| Formula | Case | Method | Distance from the Sn atom to its nearest neighbour, Si (charge +1) [Å] | Displacement of the Sn atom from the lattice site (charge +1) [Å] | Distance from the Sn atom to its nearest neighbour, Si (charge 0) [Å] | Displacement of the Sn atom from the lattice site (charge 0) [Å] |
|---|---|---|---|---|---|---|
| β-silicon carbide | Sn-on-C substitution | r2SCAN | 2.30 | 0.04 | 2.28 | 0.01 |